DFT results

| compound | space group | case | functional | remark | average N–Cu bond length over 4 bonds to the defect N [Å] |
|---|---|---|---|---|---|
| Cu2O | Pn-3m | N on O's site next to a vacancy of O, charge -1, Cs but nearly C3v symmetry | PBEsol at r2SCAN's lattice | the structure may be metastable in r2SCAN | 1.803 |